First-principles data

Compound	Space group	Case	Theory	Result
Ni6Ga4MgAl	I4/mmm	-	rMS-RPBEl	DOS within ~0.4 eV of E_F 0.510 states/eV per atom
NbPt5	P2/m	-	WC	DOS within ~0.4 eV of E_F 0.791 states/eV per atom
MgRuO4	Pnc2	ε_biax = +0.8% in the (001) plane	PBEsol	DOS within ~0.4 eV of E_F 0.624 states/eV per atom; energy difference ΔE with respect to the unstrained lattice 0.986 meV/atom; direction-averaged in-plane stress σ_ip (positive for tension) 1.833 GPa
W2ReS5Te	Cm	-	r2SCAN+D3(BJ)	DOS within ~0.4 eV of E_F 0.310 states/eV per atom; max. Γ phonon freq. (computed cell) 411.4 1/cm